Computed values

With r2SCAN, we obtain for RbNH2SO3 [Pbca] a total magnetic moment per atom of 0.00 Bohr magnetons per atom.
Calculations on NaLaSn2S4 [I-4m2] with r2SCAN+rVV10 yield a total magnetic moment per atom of 0.00 Bohr magnetons per atom.
With r2SCAN, we obtain for chalcopyrite lithium aluminum telluride a total magnetic moment per atom of 0.00 Bohr magnetons per atom.
Calculations on TlC2O2 [C2/m] with r2SCAN+rVV10 yield a total magnetic moment per atom of 0.00 Bohr magnetons per atom.